{"compound": "Ge2SiN4", "space_group": "Imma, #74", "system": "under biaxial strain of -1.5% in the (001) plane", "method": "DFT-r2SCAN", "calculated lowest direct bandgap [eV]": 2.978}
{"compound": "EuTi2Ir2", "space_group": "I4/mmm, #139", "system": "lattice parameters set to CaTi2Ir2 values", "method": "LDA (VWN)", "mean density of states in a window of roughly ±0.2 eV centred on EF [states/eV per atom]": 1.411, "spin polarization near the Fermi level [%]": 40.66, "highest spin moment of any atom [μ_B]": 6.627}
{"compound": "YAuSSe", "space_group": "Cmm2", "method": "r2SCAN+SOC", "reciprocal of the direction-averaged inverse hole effective mass [m0]": 0.645}
{"compound": "CsRbZnTe", "space_group": "I-4m2, #119", "method": "DFT-r2SCAN", "ε∞ (isotropic average)": 5.751, "polarization-averaged long-wavelength refractive index": 2.398, "double refraction (ne − no)": 0.000}
{"compound": "SrPt3Si2", "space_group": "P6/mmm", "method": "rSCAN", "average volume per atom [Å^3/atom]": 17.8}
{"compound": "Zn2PBr", "space_group": "P-4m2, #115", "method": "DFT-PBEsol", "second-order elastic constant C33 [GPa]": 61.38, "second-order elastic constant C44 [GPa]": 24.99, "Poisson's ratio from the Hill-averaged bulk and shear moduli": 0.303, "aggregate compressional wave velocity VP [km s⁻¹]": 4.306, "S-wave velocity of the polycrystalline material [km s⁻¹]": 2.290, "elastic-constant Debye temperature TD [K]": 268.9}
{"compound": "Al2GaPO7", "space_group": "Cm, #8", "method": "SevenNet-0 (machine-learned potential)", "formation energy from the elements [eV atom⁻¹]": -2.56}
{"compound": "Sb4Te4I3Cl", "space_group": "Cm, #8", "method": "HSE06+D3(BJ)", "calculated energy gap [eV]": 1.06}